Computed values

formula  case  method  remark  result
amorphous InGaZnO4 of low density (4.75 g/cm³)  In atom (neighbours O at 2.05, 2.12, 2.13 and 2.42 Å; nearest metal Zn at 2.83 Å; 2.08 Å from the defect) with the most spin in its sphere at an O vacancy (charge +1; the missing O was bonded to 1 In, 1 Ga and 1 Zn; nearest metals Zn at 1.9 Å, In at 2.1 Å, Ga at 2.1 Å, Ga at 3.1 Å and Zn at 3.7 Å)  LAK on r²SCAN geometries  a learned potential made the glass; this form is never the stable one in HSE06  spin-up minus spin-down s-electron count in the atomic PAW sphere 0.159 electrons; on-site p spin magnetisation within the PAW radius 0.100 electrons; d-orbital spin population in the atom's PAW sphere -0.003 electrons
amorphous multicomponent oxide with In, Ga and Zn cations in a mole ratio of 2:3:1  O atom (neighbours Ga at 1.86 Å (which has 4 O), Ga at 1.87 Å (4 O), Ga at 1.88 Å (3 O); 3.61 Å from the defect) at an O vacancy holding one H (charge 0; as H on metal; the missing O was bonded to 1 In, 1 Ga and 1 Zn; nearest metals In at 1.9 Å, Zn at 2.1 Å, Ga at 2.3 Å, In at 3.3 Å and In at 3.4 Å)  LAK on r²SCAN geometries  a learned potential made the glass; it may ionize in a larger cell; this form is never the stable one in HSE06  spin-up minus spin-down s-electron count in the atomic PAW sphere 0.006 electrons; on-site p spin magnetisation within the PAW radius 0.040 electrons
In-Ga-O in the amorphous phase (In:Ga at. ratio 1:5)  O atom (neighbours Ga at 1.84 Å (which has 4 O), Ga at 1.92 Å (6 O), In at 2.14 Å (6 O); 2.31 Å from the defect) at interstitial H (charge 0; as H on metal; nearest metals Ga at 2.2 Å, In at 2.8 Å, Ga at 2.8 Å, Ga at 3.0 Å and Ga at 3.1 Å)  r²SCAN  a learned potential made the glass; the structure isn't a minimum in HSE06; this form is never the stable one in HSE06  spin-up minus spin-down s-electron count in the atomic PAW sphere 0.004 electrons; on-site p spin magnetisation within the PAW radius 0.049 electrons
In-Ga-O in the amorphous phase (In:Ga at. ratio 1:2)  O atom (neighbours Ga at 1.94 Å (which has 5 O), In at 2.04 Å (3 O), In at 2.29 Å (7 O); 4.13 Å from the defect) at an O vacancy (charge +1; the missing O was bonded to 1 In and 2 Ga; nearest metals Ga at 1.5 Å, Ga at 2.1 Å, In at 2.2 Å, Ga at 3.4 Å and Ga at 3.4 Å)  LAK on r²SCAN geometries  a learned potential made the glass; this form is never the stable one in HSE06  spin-up minus spin-down s-electron count in the atomic PAW sphere 0.002 electrons; on-site p spin magnetisation within the PAW radius 0.058 electrons